Task: estimate the LDA result for CuPY [P-6m2] (remark: doubtful: it includes the strain energy of another functional's geometry).
Answer: formation energy per atom -1.1 eV atom⁻¹

Task: estimate the LDA result for the (010) surface plane of AgAuNi2Sn4 [C2/m] (t_film = 4.1 Å) (remark: doubtful).
Answer: electronic DOS in a window of about ±0.2 eV centered on the Fermi energy 0.603 states/eV per atom